First-principles data

(10-10) surface of GaN, capped with one NH2 per top-layer Ga and one H per top-layer N, after uptake of 2.0 HF per nm², reaction HF(g) → HF(surface, split or whole), 0.99 nm^2 surface supercell
functional: rev-vdW-DF2//r2SCAN+rVV10
remark: not checked against measurements
average reaction energy from zero to this coverage: -1.35 eV
mean ΔE_rxn from 1.0 nm⁻² up to this coverage: -1.42 eV

initially unpassivated 4H-SiC(11-20) with 14.9 nm⁻² adsorbed O, reaction H2O(g) → O(surface) + H2(g), 1.07 nm^2 surface supercell
functional: RPBE//r2SCAN+rVV10
remark: r2SCAN+rVV10 missed its lab check on metals; a lower structure may exist; a rebuilt layer, which a real surface needn't reach
average reaction energy from zero to this coverage: -1.03 eV

fluorinated MgO(111), with 13.1 bridging F per nm², after adsorbing 2.2 HF per nm², reaction HF(g) → HF(surface, split or whole), 0.92 nm² cell
functional: rev-vdW-DF2//r2SCAN+rVV10
remark: not checked against measurements
average reaction energy from zero to this coverage: -0.24 eV
mean ΔE_rxn from 1.1 nm⁻² up to this coverage: -0.35 eV

rearranged form of bare C54-TiSi2(001), after adsorbing 11.5 I per nm², reaction I(g) → I(surface), 1.57 nm² cell
functional: RPBE//r2SCAN+rVV10
remark: not checked against measurements; a rebuilt layer, which a real surface needn't reach
average reaction energy from zero to this coverage: -1.72 eV

Ge(111):Cl (1 ML Cl on the top Ge atoms) after adsorption of 7.2 O per nm², reaction 1/2 O2(g) → O(surface), 1.25 nm^2 surface supercell
functional: r2SCAN+rVV10
remark: this method missed its lab check on metals; a rebuilt layer, which a real surface needn't reach
average reaction energy from zero to this coverage: -2.27 eV
mean ΔE_rxn from 2.4 nm⁻² up to this coverage: -2.41 eV

initially bare W(100), after adsorbing 1.3 F per nm², reaction 1/2 F2(g) → F(surface), 0.80 nm² cell
functional: rev-vdW-DF2//r2SCAN+rVV10
remark: r2SCAN+rVV10 missed its lab check; r2SCAN+rVV10's magnetism here may be an artefact
average reaction energy from zero to this coverage: -4.44 eV

Au(111) slab, initially bare, with F surface coverage of 27.5 atoms per square nanometre, reaction HF(g) → F(surface) + 1/2 H2(g), 0.87 nm^2 surface supercell
functional: RPBE//r2SCAN+rVV10
remark: r2SCAN+rVV10 missed its lab check; a rebuilt layer, which a real surface needn't reach
average reaction energy from zero to this coverage: 1.41 eV

initially clean Si(111)-(2×2) adatom–rest-atom surface after adsorption of 7.8 Br atoms per nm², reaction 1/2 Br2(g) → Br(surface), 1.53 nm^2 surface supercell
functional: RPBE//r2SCAN+rVV10
remark: r2SCAN+rVV10 missed its lab check on metals; a rebuilt layer, which a real surface needn't reach
average reaction energy from zero to this coverage: -1.75 eV
mean ΔE_rxn from 5.2 nm⁻² up to this coverage: -1.51 eV

initially bare Ru(10-10), after adsorbing 6.5 N per nm², reaction NH3(g) → N(surface) + 3/2 H2(g), 0.92 nm² cell
functional: r2SCAN+rVV10
remark: this method missed its lab check; r2SCAN+rVV10's magnetism here may be an artefact
average reaction energy from zero to this coverage: 0.27 eV

S-substituted amorphous Al2O3 (9.9 O/nm² replaced, initially bare surface), reaction O(surface) + 1/2 S2(g) → S(surface) + 1/2 O2(g), 1.11 nm^2 surface supercell
functional: rev-vdW-DF2//r2SCAN+rVV10
remark: not checked against measurements; a rebuilt layer, which a real surface needn't reach; one patch of a glass that a learned potential made; the slab may be too thin
average reaction energy from zero to this coverage: 2.30 eV

Rh(111) slab, initially bare, with Cl surface coverage of 8.0 atoms per square nanometre, reaction HCl(g) → Cl(surface) + 1/2 H2(g), 0.75 nm^2 surface supercell
functional: rev-vdW-DF2//r2SCAN+rVV10
remark: r2SCAN+rVV10 missed its lab check; r2SCAN+rVV10's magnetism here may be an artefact
average reaction energy from zero to this coverage: -0.92 eV

initially bare ZrN(100), after adsorbing 1.2 H per nm², reaction H(g) → H(surface), 0.84 nm² cell
functional: RPBE//r2SCAN+rVV10
remark: not checked against measurements
average reaction energy from zero to this coverage: -2.32 eV

initially bare Ir(100), after adsorbing 10.2 F per nm², reaction HF(g) → F(surface) + 1/2 H2(g), 1.18 nm² cell
functional: rev-vdW-DF2//r2SCAN+rVV10
remark: r2SCAN+rVV10 missed its lab check
average reaction energy from zero to this coverage: 0.15 eV

β-Si3N4(10-10) with 4.5 NH2 and 4.5 NH per nm², after replacing 0.8 NH2 per nm² by F, reaction NH2(surface) + 1/2 F2(g) → F(surface) + 1/2 N2(g) + H2(g), 1.32 nm² cell
functional: RPBE//r2SCAN+rVV10
remark: not checked against measurements
average reaction energy from zero to this coverage: -3.09 eV

Ag(111) slab, initially bare, with H surface coverage of 20.8 atoms per square nanometre, reaction 1/2 H2(g) → H(surface), 0.86 nm^2 surface supercell
functional: rev-vdW-DF2//r2SCAN+rVV10
remark: r2SCAN+rVV10 missed its lab check; a rebuilt layer, which a real surface needn't reach
average reaction energy from zero to this coverage: 0.36 eV
mean ΔE_rxn from 13.9 nm⁻² up to this coverage: 0.55 eV

hydroxylated monoclinic ZrO2(001), with 7.5 bridging OH per nm², after replacing 1.9 OH per nm² by F, reaction OH(surface) + HF(g) → F(surface) + H2O(g), 1.07 nm² cell
functional: HSE06//r2SCAN+rVV10
remark: not checked against measurements
average reaction energy from zero to this coverage: -0.51 eV
mean ΔE_rxn from 0.9 nm⁻² up to this coverage: -0.50 eV

bare SrO-terminated tetragonal SrTiO3(001) after adsorption of 5.0 HF per nm², reaction HF(g) → HF(surface, split or whole), 1.21 nm^2 surface supercell
functional: r2SCAN+rVV10
remark: not checked against measurements; a rebuilt layer, which a real surface needn't reach
average reaction energy from zero to this coverage: -2.02 eV
mean ΔE_rxn from 2.5 nm⁻² up to this coverage: -1.81 eV

AlN(10-10), with one OH on each top Al and one H on each top N, after replacing 1.1 OH per nm² by Br, reaction OH(surface) + 1/2 Br2(g) → Br(surface) + 1/2 O2(g) + 1/2 H2(g), 0.93 nm² cell
functional: rev-vdW-DF2//r2SCAN+rVV10
remark: not checked against measurements; the starting surface has a lower form
average reaction energy from zero to this coverage: 1.84 eV

m-WO3(001), initially bare, θ(HBr) = 2.8 nm⁻², reaction HBr(g) → HBr(surface, split or whole), 1.08 nm^2 surface supercell
functional: RPBE//r2SCAN+rVV10
remark: not checked against measurements
average reaction energy from zero to this coverage: 0.02 eV
mean ΔE_rxn from 1.8 nm⁻² up to this coverage: 0.02 eV

GaAs(110) surface carrying 13.3 adsorbed chlorine atoms per nm², with no adsorbates beforehand, reaction Cl(g) → Cl(surface), 1.35 nm^2 surface supercell
functional: RPBE//r2SCAN+rVV10
remark: r2SCAN+rVV10 missed its lab check on metals; a rebuilt layer, which a real surface needn't reach
average reaction energy from zero to this coverage: -2.55 eV

InP(110) surface carrying 1.4 adsorbed iodine atoms per nm², with no adsorbates beforehand, reaction 1/2 I2(g) → I(surface), 1.47 nm^2 surface supercell
functional: r2SCAN+rVV10
remark: this method missed its lab check on metals
average reaction energy from zero to this coverage: -1.19 eV

α-MoO3(010) (initially bare) after replacement of 3.1 O/nm² with 2 Cl per O, reaction O(surface) + Cl2(g) → 2 Cl(surface) + 1/2 O2(g), 1.29 nm^2 surface supercell
functional: RPBE//r2SCAN+rVV10
remark: not checked against measurements; a rebuilt layer, which a real surface needn't reach; the slab may be too thin
average reaction energy from zero to this coverage: 0.58 eV

diamond(100)-(2×1), with one H on each dimer atom, after adsorbing 1.0 O per nm², reaction O(g) → O(surface), 1.01 nm² cell
functional: rev-vdW-DF2//r2SCAN+rVV10
remark: r2SCAN+rVV10 missed its lab check on metals; a rebuilt layer, which a real surface needn't reach
average reaction energy from zero to this coverage: -4.76 eV

Co(0001) slab, initially bare, with Cl surface coverage of 6.3 atoms per square nanometre, reaction HCl(g) → Cl(surface) + 1/2 H2(g), 0.63 nm^2 surface supercell
functional: RPBE//r2SCAN+rVV10
remark: r2SCAN+rVV10 missed its lab check
average reaction energy from zero to this coverage: -0.94 eV